With PBEsol ΔSCF on r²SCAN+rVV10 geometries, we obtain for a C atom (in C8H13Pt; bonded to 3 C and Pt) of the adsorbed product of the step Pt(MeCp)Me3 → Pt(MeCp)Me2* + Me* on clean Cu(111) surface (adsorbed at an areal density of 1.14/nm²) (remark: its lab check passed, but had no case like this; the product may have lower forms) a C 1s core-level binding energy (CLBE, Fermi-level reference, aligned to one measured peak) of 285.04 eV. With r²SCAN ΔSCF on r²SCAN+rVV10 geometries, we obtain for a Si atom (in Cl2HSi; bonded to H and 2 Cl, and to O of the surface) of reacted SiHCl3 (split into Cl2HSi (on O) and Cl (on Zn)) on hydroxylated wurtzite ZnO(0001), with 5.6 bridging OH per nm² (coverage 0.92 per nm²) (remark: its lab check passed, but had no case like this; the slab has an unscreened polarization field; the slab's own field lowers the top's lines by roughly 0.2 eV against the substrate's; other products may be lower) an E$_{B}$(Si 2p3/2) (adsorbate-free surface E$_{vac}$ = 0, calibrated to one experimental line) of 105.78 eV. Calculations on SiH$_{2}$I$_{2}$* scission to SiHI$_{2}$* + H* over Ni-terminated δ-phase Ni$_{2}$Si (100) (lattice axes b < a < c) carrying 5.7 preadsorbed CO per nm² (lateral cell area: 1.05 nm²) with r²SCAN+rVV10//rev-vdW-DF2 (remark: not checked against measurements; the layer rearranges into a higher form than its reference, and a lower one may exist; it may split as it lands) yield a ΔE$_{r}$ (each adsorbed species calculated separately) of -0.39 eV. With LAK + Landauer transport, we obtain for Zn at the symmetric Σ9 (114)[1$\bar{1}$0] tilt GB in Rh (fcc) (replacing Rh, 3.26 solute atoms per nm²) (remark: the same calculation in r2SCAN missed its lab check on pure metals' clean boundaries; may not be converged) an added area-specific resistance vs. the undoped boundary of 0.18 fΩ m², a specific resistance of 0.579 fΩ m², an average electron reflection coefficient of 58.0 % and a G/A (Landauer) of 1.003 ×10¹⁵ S/m². Calculations on copper at the coincidence-lattice interface between Ir(111) and the N-terminated (000$\bar{1}$) face of wurtzite-structure AlN (one solute atom per 0.77 nm², with AlN strained 1% and 1% to fit a 4:3 surface-cell match at 30° rotation) with r²SCAN (remark: not checked against measurements; an idealized interface, with no sites tried inside the AlN; the fracture surfaces are metastable; includes a transfer of charge that parted faces wouldn't have) yield a free-surface segregation energy of a substitutional solute in bulk iridium, segregated to the AlN fracture surface (negative if bound) of -0.41 eV. Calculations on an In atom (bonded to 5 O; 3.65 Å from the defect) at an O vacancy (charge 0; the missing O was bonded to 2 In, 1 Ga and 1 Zn; nearest metals In at 1.4 Å, Ga at 1.7 Å, In at 2.5 Å, Zn at 2.6 Å and In at 3.5 Å) in a-InGaZnO (In:Ga:Zn = 10:1:1) with r²SCAN (remark: such values missed their lab check, which had only other elements; a learned potential made the glass) yield a ¹¹⁵In NQCC (C_Q) of 192 MHz and an EFG asymmetry parameter η of 0.56. With PBEsol, we obtain for V$_{3}$Si in the amorphous state (melt-quenched, ferromagnetic initial moments) (remark: a learned potential made the glass) a closest Si···Si contact of 2.24 angstrom, a shortest d(Si–V) of 2.27 angstrom and a closest V···V contact of 2.24 angstrom. With HSE06 on r²SCAN geometries, we obtain for Mn on Ga's site at the As core of the perfect 60° dislocation in GaAs in F-43m (Burgers vector 1/2⟨110⟩, line along ⟨110⟩, glide plane (111), core structure: glide set, with a 5/7 ring and a single period, one defect per 16.0 Å of line) (remark: the same calculation in r2SCAN missed its lab check in Si) a binding energy to the dislocation in charge state 0 (positive = attractive) of 0.83 eV. With r²SCAN, we obtain for a Zn atom (bonded to 4 O; 2.83 Å from the defect) at an O vacancy holding one H (charge -1; as H on metal; the missing O was bonded to 3 In; nearest metals In at 1.9 Å, In at 2.2 Å, In at 2.2 Å, Zn at 3.5 Å and Zn at 3.5 Å) in amorphous In-Ga-Zn oxide (In:Ga:Zn = 3:1:2) (remark: such values missed their lab check; a learned potential made the glass; it may ionize in a larger cell; metals trap two of the electrons, and in HSE06 such forms are almost never as stable as charge +1; includes a lasting rearrangement of the glass) a C_Q(⁶⁷Zn) of -18.9 MHz and an EFG asymmetry parameter η of 0.87. With DD-RSH-CAM, we obtain for Si on O's site in cubic Sc2O3 in Ia-3 (remark: an unsure finite-size correction; the host's gap may be too wide) a (6+/4+) thermodynamic transition level above the valence band edge of 3.50 eV and a (6+/4+) thermodynamic transition level below the conduction band edge of 3.78 eV. Calculations on polar orthorhombic HfO$_{2}$ (space group 29) with cation-site Sc at 6.25% and compensating O vacancies on 1.56% of the O sublattice (Hf$_{30}$Sc$_{2}$O$_{63}$ SQS supercell, one configuration, matched to the polar phase's (111) plane at -3% biaxial strain, own lowest-energy orientation) with r²SCAN+rVV10 (remark: not checked against measurements) yield a calculated band gap E$_{g}$ (counting any defect levels) of 3.83 eV. Calculations on Be on Si's site next to P on Si's site in 4H-SiC in P63mc (in its lowest form at each charge) with r²SCAN (remark: not checked against measurements) yield a V$_{rel}$ (q = 0) of -3.1 Å³, a biaxial strain coefficient of the formation energy, (001) plane, tensile strain positive, charge state q = 0 of 98 meV/%, a lowest slope of formation energy vs. tensile strain among defect orientations, uniaxial stress along [100], charge 0 of 18 meV/% and a highest slope of formation energy vs. tensile strain among defect orientations, uniaxial stress along [100], charge 0 of 52 meV/%. Calculations on a $\mathrm{V_{Al}}$-$\mathrm{Mg_{Al}}$ pair in AlN (spin-polarized, total moment 2 μB at charge state +2 and 1 μB at charge state +1, not the lowest-energy structure but a metastable one at charge state +1) with DD-r²SCAN (remark: the same atoms are lower as another defect; one charge is never the lowest (negative U)) yield a (2+/1+) thermodynamic transition level above the valence band edge of 1.40 eV and a (2+/1+) thermodynamic transition level below the conduction band edge of 5.24 eV. Calculations on a C atom (in C11H20O2; bonded to 3 H and C; one of 6 alike) of reacted 2,2,6,6-tetramethyl-3,5-heptanedione (enol) (turned into C12H23O2 (with CH3 from the slab, on Si)) on amorphous SiO$_{2}$ surface at a coverage of 4.1 Si-CH$_{3}$ groups per nm² (adsorbed at an areal density of 0.34/nm²) with PBEsol ΔSCF on r²SCAN+rVV10 geometries (remark: not checked against measurements; one small patch, and a learned potential made the glass; other products may be lower) yield a core-level C 1s binding-energy shift (relative to C bonded to 3 H and C in gaseous Hthd, a mean over 6 such atoms) of -1.12 eV. Calculations on SiH$_{2}$Cl$_{2}$* → SiHCl$_{2}$* + H* on CoSi$_{2}$(111), Si-terminated, 3.6 CO nm⁻² precoverage (lateral cell area: 1.12 nm²) with harmonic transition-state theory on RPBE//rev-vdW-DF2 (remark: the reactant is unbound in this method, so this means little) yield a lg(k$_{fwd}$/s⁻¹) at 200 °C of 2.6, a lg(k$_{fwd}$/s⁻¹) at 300 °C of 4.2 and a lg(k$_{fwd}$/s⁻¹) at 400 °C of 5.4. With ωB97M-V//r²SCAN+rVV10, we obtain for Zr(NMe2)4 adsorbed on bare In0.5Ga0.5As(110) (undissociated, 0.51 molecules/nm²) (remark: the same calculation in r2SCAN+rVV10 missed its lab check; the alloy is an ordered stand-in) a ΔE$_{ads}$ (negative means binding) of -2.33 eV. Calculations on the net deposition reaction 5Ti(CH$_{3}$)Cl$_{3}$(g) + 18SiH$_{4}$(g) = Ti$_{5}$Si$_{3}$(s) + 15SiH$_{3}$Cl(g) + 11H$_{2}$(g) + 5CH$_{4}$(g) with r²SCAN+rVV10//rev-vdW-DF2 (remark: this method missed its lab check, putting depositions too far uphill) yield a ZPE-uncorrected reaction energy (electronic energies only) of -3.26 eV, a ΔG at 200 °C with each gas at 1 bar of -6.87 eV, a ΔG at 300 °C with each gas at 1 bar of -7.65 eV and a ΔG at 400 °C with each gas at 1 bar of -8.47 eV. Calculations on an isolated In adatom on a 1T-ZrS$_{2}$ monolayer with rev-vdW-DF2 (remark: the same calculation in r2SCAN+rVV10 missed its lab check on barriers) yield an adatom migration barrier for hopping in the most favourable direction of 0.102 eV. Calculations on the reaction of adsorbed IrCl₃ with adsorbed Zn to give adsorbed IrCl₂ and adsorbed ZnCl on Ir(111) pre-covered with 15.5 Zn atoms per nm² (1.03 nm² cell) with r²SCAN+rVV10//rev-vdW-DF2 (remark: the same calculation in rev-vdW-DF2 missed its lab check on clean surfaces' barriers; it may split as it lands; the path may rise further; the barrier may be too low, as DFT didn't follow the whole path; only an estimate, as no saddle converged; the top lies below the separated reactants or products) yield a barrier height from the separately adsorbed reactants of -0.79 eV. Calculations on SiH$_{3}$CH$_{3}$* on Si-terminated RhSi(011) (MnP prototype, b < a < c) at a preadsorbed Si coverage of 12.6 nm⁻² (lateral cell area: 1.58 nm²) with optB88-vdW//rev-vdW-DF2 (remark: the same calculation in rev-vdW-DF2 missed its lab check on clean surfaces; the search may have missed a lower arrangement of the layer; it binds differently on the clean surface) yield a change in adsorption energy relative to the clean surface (positive = weaker binding) of 0.04 eV. Calculations on a C atom (bonded to 3 H and N; one of 2 alike) of intact adsorbed HNMe2 on hydroxyl-covered monoclinic HfO$_{2}$(001) with a bridging OH density of 7.6 × 10¹⁴ cm⁻² (adsorbed at an areal density of 0.95/nm²) with r²SCAN ΔSCF on r²SCAN+rVV10 geometries (remark: not checked against measurements) yield a ΔBE C 1s vs. HNMe2(g), C bonded to 3 H and N of -0.80 eV, an initial-state part of the C 1s shift (relative to C bonded to 3 H and N in gaseous HNMe2) of 0.59 eV and a final-state (screening) part of the C 1s shift (relative to C bonded to 3 H and N in gaseous HNMe2) of -1.39 eV. With r²SCAN, we obtain for substitutional F on the N site at the coherent (111) twin boundary with the mirror plane on the cation layer in cubic HfN in Fm$\bar{3}$m a fluorine Bader net charge at the nearest site to the fault plane of -0.93 e, a d$_{NN}$(F), site closest to fault plane of 2.361 angstrom, a Q$_{Bader}$(F), far from the fault of -0.94 e, a nearest-neighbor distance of F far from the fault of 2.456 angstrom and a relaxation volume far from the fault of 4.6 Å³. Calculations on the Mn-C pair (Mn on Mo's site and interstitial C) in Mo in Im-3m (108-site supercell, 1.85 Å apart, sharing 4 host neighbours, C beside 5 Mo) with r²SCAN yield a nearest C–Mo separation of 2.01 angstrom. With LAK on r²SCAN geometries, we obtain for an O atom (bonded to 1 In, 1 Ga and 1 Zn; 3.35 Å from the defect) at interstitial H (charge +1; as a hydroxyl; nearest metals Ga at 2.4 Å, Ga at 2.6 Å, Ga at 2.8 Å, In at 3.1 Å and Zn at 3.1 Å) in a-InGaZnO (In:Ga:Zn = 2:1:1) (remark: such values missed their lab check; a learned potential made the glass) a ¹⁷O NMR quadrupolar coupling parameter C_Q of 3.85 MHz. With DD-r²SCAN, we obtain for $\mathrm{Cr_{Ti}}$ in rutile (O$_{2}$Ti) (total magnetic moment 2 μB for q = 0 and 3 μB for q = -1) (remark: depends on the cell's size) a (0/1-) thermodynamic transition level above the valence band edge of 0.99 eV and a (0/1-) thermodynamic transition level below the conduction band edge of 2.48 eV. Calculations on an O atom (bonded to 2 In and 1 Zn; 3.14 Å from the defect) at an O vacancy (charge +2; the missing O was bonded to 3 In; nearest metals In at 2.4 Å, In at 2.5 Å, Zn at 2.8 Å, In at 3.2 Å and In at 3.4 Å) in amorphous indium zinc oxide with an atomic In:Zn ratio of 2:1 with r²SCAN (remark: such values missed their lab check; a learned potential made the glass) yield a ¹⁷O NMR quadrupolar coupling parameter C_Q of 3.87 MHz and an EFG asymmetry parameter η of 0.79. Calculations on the elementary step H$_{2}$O* → OH* + H* on CH$_{3}$-covered Ru(0001) with 6.9 preadsorbed CH$_{3}$ per nm² (lateral cell area: 1.02 nm²) with harmonic transition-state theory on optB88-vdW//rev-vdW-DF2 (remark: the same calculation in rev-vdW-DF2 missed its lab check on clean surfaces' barriers; any barrier to entering the layer is left out) yield a log10 of the reactive sticking probability at 300 °C, assuming no blocking by the layer of -3.1. Calculations on gaseous Sn(Me-amd)2 (name: bis(N,N'-dimethylacetamidinato)tin) with ωB97X-D3(BJ) yield a charge on the Sn atom from Hirshfeld population analysis (HPA) of 0.31 e and a Hirshfeld charge on each N,N'-dimethylacetamidinato ligand of -0.16 e. Calculations on a single Co adatom on monolayer h-BN under 3% of biaxial tension with PBEsol (remark: the same calculation in r2SCAN+rVV10 missed its lab check on barriers; a closer site of lower spin may have been missed) yield an adatom migration barrier for hopping in the most favourable direction of 0.297 eV. Calculations on substitutional S on the Ti site 4.2 Å below the Si-terminated C49-TiSi$_{2}$(021) surface (a shortest, c intermediate, b longest axis, S relaxes off-site) with r²SCAN+rVV10 on rescaled rev-vdW-DF2 geometries (remark: the same calculation in rev-vdW-DF2 missed its lab check on pure metals; the real surface would probably be partly covered by its own adatoms) yield a reaction energy for substituting S for Ti, consuming H$_{2}$S(g) and releasing H$_{2}$(g) and Ti(s) of 4.67 eV. Calculations on an N atom (in a molecule with no bond to the surface; bonded to 2 C) of intact adsorbed 1,2,4-triazole on hydroxylated α-Al$_{2}$O$_{3}$(0001) slab carrying 15.3 bridging OH groups per square nanometer of surface (adsorbed at an areal density of 0.73/nm²) with r²SCAN ΔSCF on r²SCAN+rVV10 geometries (remark: not checked against measurements) yield a core-level N 1s binding-energy shift (relative to N bonded to 2 C in gaseous triazole) of -1.37 eV, an initial-state part of the N 1s shift (relative to N bonded to 2 C in gaseous triazole) of -0.50 eV and a final-state (screening) part of the N 1s shift (relative to N bonded to 2 C in gaseous triazole) of -0.87 eV. Calculations on an ordered monolayer of the alcohol C8H18O (R-OH → RO* + ½ H2, R = octyl) on bare RuAl(110) with rev-vdW-DF2 (remark: this kind of calculation missed its lab check; r2SCAN+rVV10's magnetism here may be an artefact) yield a molecular areal density of lowest energy per molecule (candidates 3.19, 3.99 and 5.32) of 3.99 molecules/nm².